## β-SiC, Mn<sub>Si</sub>
DD-RSH-CAM results
remark: less sure for a partly filled d or f shell; this method missed its lab check
(+/0) donor level above the valence band: 1.03 eV
(+/0) donor level below the conduction band: 1.41 eV
(0/-) acceptor level above the valence band: 1.54 eV
(0/-) acceptor level below the conduction band: 0.90 eV
(-/2-) double acceptor level above the valence band: 2.07 eV
(-/2-) double acceptor level below the conduction band: 0.38 eV

## monoclinic HfO2 (P21/c), Cr on Hf's site, in its lowest form at each charge
DFT-HSE06 results
remark: not checked against measurements
(0/-) acceptor level above the valence band: 1.48 eV
pressure coefficient of the (0/-1) transition level relative to the valence band maximum: 12 meV/GPa
pressure coefficient of the (0/-1) transition level relative to the conduction band, as depth below the CBM: -11 meV/GPa